Simulation summary

## CuI* decomposition to Cu* + I* over Al-terminated θ-CuAl₂ (001) pre-covered by 15.7 Al nm⁻², periodic surface cell of 1.46 square nanometres
harmonic transition-state theory on optB88-vdW//rev-vdW-DF2 results
remark: the same calculation in rev-vdW-DF2 missed its lab check on clean surfaces' barriers; the surface itself rearranges; an adsorbed state may be short-lived
log10 of the backward rate constant in s⁻¹ (300 °C, per site at unit coverages): 10.5

## the (210) surface of brookite (Pbca) TiO2, long axis a, with water at a chemical potential of -1.0 eV from a free molecule's energy at 0 K, lowest termination found
r²SCAN+rVV10 results
remark: not checked against measurements
water coverage: 5.5 H2O per nm²

## atomic C adsorbed on Ir(111) precovered with 5.8 O per nm², 1.03 nm² cell
r²SCAN+rVV10//rev-vdW-DF2 results
remark: the same calculation in rev-vdW-DF2 missed its lab check on clean surfaces
formation energy (against CH4(g) and H2(g)): 1.94 eV
change in adsorption energy from the clean surface (positive if weaker): 0.54 eV

## the gas-phase ligand exchange InCl3 + In(CH3)3 → In(CH3)Cl2 + In(CH3)2Cl
collision theory for hard spheres 5 Å across results
remark: not checked against measurements; no saddle was found, and the real rate may be far lower; the pair may be trapped as a complex
log10 of an upper bound on the rate constant in cm³ molecule⁻¹ s⁻¹ (100 °C, high-pressure limit): -9.6
log10 of an upper bound on the rate constant in cm³ molecule⁻¹ s⁻¹ (200 °C, high-pressure limit): -9.6
log10 of an upper bound on the rate constant in cm³ molecule⁻¹ s⁻¹ (300 °C, high-pressure limit): -9.5
log10 of an upper bound on the rate constant in cm³ molecule⁻¹ s⁻¹ (400 °C, high-pressure limit): -9.5

## α-cristobalite SiO₂(101) surface with 4.9 single silanol groups per nm², band of the antisymmetric C-H stretch of CH3 bonded to Si (6 modes per cell) at the reacting site after the step O-H* + SiMe3(NMe2) → O-SiMe3* + HNMe2, slab model with a cell area of 1.6 nm²
HSE06-D3(BJ) results
remark: such values missed their lab check in r2SCAN+rVV10; the product may have lower forms
harmonic wavenumber (intensity-weighted mean): 3126 cm-1

## amorphous In-Ga-Zn oxide (In:Ga:Zn = 10:1:1), O atom (bonded to 2 In, 1 Ga and 1 Zn; to 3 In and 1 Ga without the defect; 2.18 Å from the defect) at an O vacancy (charge 0; the missing O was bonded to 2 Ga and 1 Zn; nearest metals Ga at 1.5 Å, Ga at 1.7 Å, Zn at 2.1 Å, Ga at 3.2 Å and In at 3.5 Å)
LAK on r²SCAN geometries results
remark: such values missed their lab check; a learned potential made the glass; it may ionize in a larger cell
quadrupole coupling C_Q of ¹⁷O: 2.64 MHz

## tungsten adatom on zinc (0001)
PBEsol results
remark: the same calculation in r2SCAN+rVV10 missed its lab check on barriers
hopping diffusion barrier in the easiest direction: 1.090 eV

## the aqueous cleavage of the Si-N bond of Si(NH2)2(OH)-NHSiH3 (a cluster model of silicon nitride) by water, 6 further explicit waters, in pure water, associative path
ωB97M-V/C-PCM//B3LYP-D4 results
remark: this method missed its lab check; the change with temperature is unreliable; ωB97M-V's Si-N barriers are far below those from measured etch rates
log10 of the Eyring rate per bond in s⁻¹ (80 °C, in pure water): 2.8
log10 of the Eyring rate per bond in s⁻¹ (160 °C, in pure water): 2.7

## diffusion of the Co vacancy along the coincidence interface of B20 CoSi(001) with Ti(0001), 6:15 surface unit cells, twist angle 0°, in-plane strain in Ti of 3.4% and -0.5%
PBEsol results
remark: the same calculation in r2SCAN missed its lab check; an idealized interface; metastable, as the host can rebuild around the defect; not relaxed in its magnetic state; the interface was relaxed in a higher electronic state
migration barrier (along [100]): 2.61 eV
migration barrier (along [010]): 2.92 eV

## O vacancy with added S near the amorphous ZrO₂/amorphous Al₂O₃ interface, 0.1 Å into the a-Al₂O₃ from interface 1
r2SCAN results
remark: one site in one model; includes a wider rearrangement of the stack; a lower structure may be missing; the passivant doesn't stay bonded at the defect; an unsure charge correction; not checked against measurements
binding energy (positive if bound) relative to a free S atom (Fermi level at the VBM of amorphous ZrO2): 6.19 eV

## amorphous indium gallium zinc oxide with an atomic ratio of In:Ga:Zn = 1:4:1, O atom (bonded to 3 Ga and 1 Zn; 2.48 Å from the defect) at an O vacancy holding one H (charge +1; as H on metal; the missing O was bonded to 1 In, 1 Ga and 1 Zn; nearest metals Ga at 1.9 Å, In at 2.2 Å, Zn at 2.2 Å, Ga at 3.4 Å and Ga at 3.6 Å)
LAK on r²SCAN geometries results
remark: such values missed their lab check; a learned potential made the glass
quadrupole coupling C_Q of ¹⁷O: -1.99 MHz

## Al₃Pd₂ in No. 164, isolated [101̄0] nanowire with a diameter of 0.74 nm, made, 20 atoms per unit cell, composition Al₁₂Pd₈
PBEsol on rescaled r²SCAN geometries results
remark: not checked against measurements; partly reconstructed from the ideal cut; a lower structure may have been missed
excess energy over the bulk crystal (0 K): 0.900 eV/atom
excess energy per nominal surface area (0 K): 1.70 J/m²

## 10 TiF₄ (g) + 12 SiHCl₃ (g) → TiSi₂ (s) + 9 TiCl₄ (g) + 10 SiF₄ (g) + 6 H₂ (g)
rev-vdW-DF2 results
remark: this method missed its lab check, putting depositions too far uphill
electronic reaction energy: -10.74 eV
reaction free energy with each gas at 1 bar (200 °C): -11.00 eV
reaction free energy with each gas at 1 bar (300 °C): -11.04 eV
reaction free energy with each gas at 1 bar (400 °C): -11.11 eV

## parallel MgBr₂/SnSe₂ bilayer (MgBr₂ on top) halfway between AbC AbC and AbC BcA stacking, stacking written from the bottom layer up, anion sites capitalized, lattice mismatch fully accommodated by strain
HSE06-D3(BJ) on r²SCAN+rVV10 geometries results
remark: not checked against measurements; sensitive to the layer spacing, which this method didn't relax
energy relative to AbC AbC stacking: 20.12 meV per unit cell

## monoclinic HfO₂, C-Li pair (C_O–Liᵢ), charge +1, on the O site with 4 Hf at 2.14 to 2.25 Å, atom: Li with 5 O at 1.86 to 2.40 Å, 1 C at 2.26 Å and 5 Hf at 2.59 to 2.81 Å, part of the defect
r2SCAN results
Bader charge of Li (ground state): 0.83 e

## W in No. 223, Pd diffusion by exchange with a vacancy, W-site substitutional–vacancy pair, vacancy also on the W site
RPBE on r²SCAN geometries results
remark: the same calculation in r2SCAN missed its lab check on differences between solutes
activation energy of diffusion with equilibrium vacancies: 6.23 eV
activation energy of diffusion at a fixed vacancy concentration: 2.77 eV

## AlRu in No. 221, randomly distributed Ar_Ru substitutional defects, concentration 12% on the ruthenium sublattice, 6.1 per 100 sites overall
r²SCAN on PBEsol geometries results
remark: many defects may have changed form on relaxing
density of states at the Fermi level: 0.55 states/(eV atom)

## MoN in No. 62, tantalum impurity atoms dissolved, Δμ_i ≤ 0 and vacancy E_f ≥ 0 as the only bounds on the rich limits, no limits from other compounds
r2SCAN results
remark: this method missed its lab check; the perfect host can distort, which makes this less sure; this route is in doubt
equilibrium activation energy of diffusion by Mo vacancies, from its most stable site (Mo-rich): 3.68 eV
equilibrium activation energy of diffusion by Mo vacancies, from its most stable site (N-rich): 2.65 eV

## β-Ga₂O₃, N-vacancy pair (N_O–V_O), 3-fold Ga-coordinated O site (mean distance 1.91 Å) and 4-fold Ga-coordinated O site (mean distance 2.01 Å), total magnetic moment 0 μB for q = +1 and 1 μB for q = 0, metastable configuration for q = +1
HSE06 results
remark: one charge is never the lowest (negative U); one vibration describes it poorly; from an extrapolated curve; such barriers missed their lab check, and real ones can be far lower
classical capture barrier from the configuration-coordinate curves (electron capture at charge +1): 0.39 eV
Marcus capture barrier (electron capture at charge +1): 0.25 eV

## 4H-SiC in P63mc, interstitial C next to interstitial C, in its lowest form at each charge
r2SCAN results
remark: not checked against measurements
lowest principal value of the elastic dipole (positive if it expands the crystal) (charge 0): 12.3 eV
middle principal value of the elastic dipole (positive if it expands the crystal) (charge 0): 16.7 eV
highest principal value of the elastic dipole (positive if it expands the crystal) (charge 0): 64.3 eV

## gas-phase dissociative ionization e⁻ + RhCp(CO)(thf) → Rh(CO)(thf) + Cp⁺ + 2 e⁻, thf: tetrahydrofuran
ωB97M-V//ωB97X-D3(BJ) results
remark: not checked against measurements
thermochemical threshold energy at 0 K: 11.17 eV

## diamond (Fd-3m) with As on 3.12% of the C sites (5.5×10²¹ cm⁻³), periodic array of neutral dopants, at the undoped r2SCAN lattice, no spin-orbit coupling
LAK on r²SCAN geometries results
remark: the same calculation in HSE06 missed its lab check
optical effective mass of the electrons: 0.487 m_e
unscreened plasma energy: 3.96 eV

## wurtzite Al₀.₆₇Sc₀.₃₃N(0001) film sandwiched between two Mo(110) electrodes under short-circuit boundary conditions, 8 cation planes thick, ordered alloy with zigzag chains of the rarer cation, bcc Mo strained to fit the film, abrupt single-domain model, with W in place of the metal of the electrode's first plane at its top interface, at the bottom electrode
r²SCAN+rVV10 results
remark: this method missed its lab check; includes any change in the interface's bonding
change in the electron barrier on polarization switching (pointing away from the electrode minus toward it): -0.34 eV
effective screening length: -0.014 Å

## TiC in No. 225, La diffusion by exchange with a vacancy, Ti sublattice, paired with V_Ti, rich limits at the elemental references or the onset of spontaneous vacancy formation, other compounds not considered
PBEsol on r²SCAN geometries results
remark: the same calculation in r2SCAN missed its lab check; a lower path may be missing; diffusion in real samples may be far faster
activation energy of diffusion with equilibrium vacancies (Ti-rich): 6.54 eV
activation energy of diffusion with equilibrium vacancies (C-rich): 5.87 eV

## HfZrO4 in Pc, La on Hf's site next to W on Hf's site, polar orthorhombic phase, Hf and Zr in alternate (001) planes, charge -1, spin 1, about C1 symmetry, nucleus: Hf with 7 O at 2.04 to 2.24 Å, 3.48 Å from the atom with the most spin
HSE06 results
remark: hardly checked against measurements for such a metal; the isotropic part lacks core polarization
isotropic ¹⁷⁷Hf hyperfine coupling a: 7.40 MHz
axial ¹⁷⁷Hf hyperfine coupling b (A∥ = a + 2b): 0.36 MHz

## V_Ga near the interface of pseudomorphic Al₀.₂₅Ga₀.₇₅N on GaN(0001), 6.2 Å into GaN from interface 1, Ga-face GaN (0001) / Al₀.₂₅Ga₀.₇₅N, 4-fold N coordination
HSE06 results
remark: one site in one model
net spin moment (charge state -3): 0.00 μB
shortest distance across the vacancy, N-N (charge state -3): 3.49 Å

## a single In adatom on Cu(100)
r²SCAN+rVV10 results
energy change on exchange with a surface atom: 0.427 eV

## OOH adsorbed on the (0001) surface of Ru precovered with 1.9 chd per nm², 1.59 nm² cell, chd: 1,3-cyclohexadiene
optB88-vdW//rev-vdW-DF2 results
remark: the same calculation in rev-vdW-DF2 missed its lab check on clean surfaces; an adsorbed state may be short-lived; a bond is so stretched that an adsorbate may be little more than its pieces; includes a transfer of charge that depends on the cell, and is probably overstated; the clean surface was searched harder than the layer; the clean surface's cell may differ in width
change in adsorption energy from the clean surface (positive if weaker): 0.12 eV

## amorphous indium gallium zinc oxide with an atomic ratio of In:Ga:Zn = 4:1:1, O atom (neighbours Zn at 1.96 Å (which has 4 O), In at 2.11 Å (5 O), In at 2.15 Å (4 O), In at 2.40 Å (5 O); 2.64 Å from the defect) at an O vacancy holding two H (charge 0; as two H on metals; the missing O was bonded to 3 In and 1 Zn; nearest metals In at 2.2 Å, Zn at 2.2 Å, In at 2.3 Å, In at 2.5 Å and Ga at 3.2 Å)
LAK ΔSCF on r²SCAN geometries results
remark: not checked against measurements; a learned potential made the glass
core-level O 1s binding-energy shift (relative to its element's mean in the defect-free film): 0.08 eV

## a-In-Zn-O (cation ratio In:Zn = 1:2), O atom (bonded to 1 In and 3 Zn; 2.68 Å from the defect) at interstitial H (charge +1; as a hydroxyl; nearest metals Zn at 2.2 Å, Zn at 2.5 Å, In at 2.6 Å, In at 2.6 Å and In at 2.8 Å)
r2SCAN results
remark: such values missed their lab check; a learned potential made the glass
quadrupole coupling C_Q of ¹⁷O: 3.83 MHz
field-gradient asymmetry η: 0.56

## the reaction HCl* → Cl* + H* on Si-terminated CoSi2(111) precovered with 9.9 Cl per nm², 1.12 nm² cell
rev-vdW-DF2 results
remark: this method missed its lab check on clean surfaces' barriers; the surface itself rearranges; the layer rearranges into a lower form than its reference; the layer has a lower arrangement that the search missed; counts from the reactant's rearranged layer; may include a further rebuilding of the surface
activation barrier from the adsorbed reactant: 1.09 eV

## amorphous In-Zn oxide (In:Zn = 1:5), O atom (bonded to 5 Zn; to 4 Zn without the defect; 3.28 Å from the defect) at interstitial H (charge -1; as a hydroxyl; nearest metals Zn at 2.4 Å, Zn at 2.4 Å, Zn at 2.7 Å, Zn at 2.7 Å and Zn at 3.0 Å)
HSE06 on r²SCAN geometries results
remark: such values missed their lab check; a learned potential made the glass; it may ionize in a larger cell; metals trap two of the electrons, and in HSE06 such forms are almost never as stable as charge +1; includes a lasting rearrangement of the glass
quadrupole coupling C_Q of ¹⁷O: -2.07 MHz